formula & symmetry & system & method & result \\
\hline
ordered Ta$_{0.5}$Nb$_{0.5}$ & Cmmm & - & r2SCAN & atomic volume 18.0 Å^3/atom \\
Hf$_{8}$Cd$_{2}$Al$_{2}$N$_{5}$ & P$\bar{3}$m1 & - & r2SCAN & total magnetic moment per atom 0.00 μB per atom \\
Sr$_{4}$Be$_{4}$Ge$_{19}$ & I$\bar{4}$3m & - & r2SCAN & atomic volume 20.5 Å^3/atom \\
Ca$_{3}$HgTe$_{3}$Se & Pm$\bar{3}$m & - & r²SCAN+rVV10 & atomic volume 29.8 Å^3/atom \\
ThPI & R$\bar{3}$m & - & r2SCAN & elastic shear modulus 8 GPa; Young's modulus 21 GPa \\
RbB4CN3 & P63/mmc & neutral N vacancy & r2SCAN & vacancy-induced change in total magnetic moment 0.98 Bohr magnetons \\
Ba$_{2}$CdTi$_{2}$O$_{7}$ & P$\bar{4}$2$_{1}$m & - & HSE06 & theoretical minimum direct band gap 5.40 eV; theoretical SOC-corrected band gap 5.18 eV; crystal density 4.56 g cm⁻³; formation energy with respect to competing phases 16 meV/atom \\
LiTlI4 & I-4 & - & r²SCAN+rVV10 & theoretical band gap 1.49 eV \\